| formula | space group | theory | DOS within ~0.4 eV of EF [states/eV per atom] |
|---|---|---|---|
| MoPt9Cu2 | P4/mmm | r²SCAN | 0.922 |
| Mo2C | P-31m | r²SCAN | 0.634 |